Formula & Symmetry & Case & Method & Remark & Result \\
\hline
Be2 Hg1 Se4 Zn1(010) & Cm, no. 8 & 9.7 Å film & TASK & - & electron affinity χ 3.3 eV \\
Ir1 La3 Pt2 & C2/m, no. 12 & - & LDA & - & density of states within about 0.4 eV of the Fermi energy 0.606 states/eV per atom \\
B3 C3 Si4 Ti10 & P2/m, no. 10 & - & HSE06 & - & computed band-gap energy 0.0 eV \\
Au1 Cu1 Pd6 Sn4 & P-3m1, no. 164 & Mg-on-Au substitution (Mg_Au), 1 in 4 & BEEF-vdW & - & density of states within about 0.4 eV of the Fermi energy 0.334 states/eV per atom \\
FeTi2O5 & Cmcm & neutral Fe vacancy, 48-atom cell & LDA+U & - & net spin magnetization integrated over the cell 22 μB; maximum local spin moment 3.954 μB \\
Ga3 Pt1 Sr1(100) & I4mm, no. 107 & 13.1 Å film & r2SCAN+SOC & doubtful: it includes the strain energy of another functional's geometry & specific surface energy 1.0 J/m² \\
Ac1 I1 Pt1 & - & 2D form & PBEsol & - & ionization potential (IP) 4.8 eV \\
Cd1 Mg2 Te3 & Cc, no. 9 & - & r2SCAN+D3(BJ)-ATM & - & V/N 34 Å3/atom \\
C22 Ge2 Si15 Zr9 & P3, no. 143 & close pair & PBE0-1/3 & doubtful & computed width of the largest electronic gap close to E_F 1.355 eV; computed E_gap (HOMO-LUMO) 1.355 eV; net spin magnetization integrated over the cell 0.000 μB \\
B1 Ca1 Ga1 O6 Sn1 & R3, no. 146 & - & HISS & - & CBM effective mass 0.48 m₀ \\
Ca2 I6 Mn1 & R-3, no. 148 & - & rVV10 & doubtful & directionally averaged hole effective mass (harmonic mean) 2.701 m₀ \\
scheelite-type RbReO4(001) & - & 13.0 Å film & r2SCAN & - & electron affinity χ 3.1 eV \\
In2PSb & Cm & (010) surface, 6.6 Å film & HSE06 & - & computed band-gap energy 0.9 eV \\
Ta3AsP2 & P-6m2 & (11-20) surface, 9.9 Å film & mBEEF & doubtful: it includes the strain energy of another functional's geometry & specific surface energy 2.4 J/m² \\
Ga2 Pt2 Zn1(100) & P4/mbm, no. 127 & 6.9 Å film & HSE06 & - & workfunction 4.6 eV \\
Hg2 Po1 Te1 & P4/mmm, no. 123 & - & r2SCAN & - & density of states within about 0.4 eV of the Fermi energy 0.528 states/eV per atom; E_mix (ref. HgPo and HgTe, both Fm-3m) 5.245 meV per atom \\
Cd3 S3 Te1 Zn1(010) & Cm, no. 8 & 4.1 Å film & HISS & doubtful: it includes the strain energy of another functional's geometry & specific surface energy 0.2 J/m² \\
Co2 Ge2 Sc1 Zn1 & P-3m1, no. 164 & - & N12 & - & density of states within about 0.4 eV of the Fermi energy 0.675 states/eV per atom \\
Br6 Ir1 Na1 Rb2 & C2/m, no. 12 & - & HSE06 & - & computed band-gap energy 3.2 eV \\
Nb1 Sn1 Ta1(100) & I4mm, no. 107 & 8.8 Å film & PBEsol & - & density of states within about 0.2 eV of the Fermi energy 0.688 states/eV per atom \\
Mg1 Ni5 & - & film, in (010) orientation,, about 11 Å thick & r2SCAN & - & net spin moment 0.5 μB per atom \\
Br1 Cs1 Hg1 I2(010) & P21/m, no. 11 & 6.7 Å film & v2-sregTM & - & electron affinity χ 3.5 eV \\
Mo2 Ta3 W3 & P-1, no. 2 & neutral Mo-on-Ta antisite defect (Mo_Ta) (next to 8 W), 32-atom cell, from the pure elements & BEEF-vdW & doubtful: it includes the strain energy of another functional's geometry & formation energy E_f 0.1 eV \\
H3 N1 Na1 O3 P1 & P63, no. 173 & Ag-on-Na substitution (Ag_Na), 1 in 6 & PBEsol & - & substitution energy 3.6 eV \\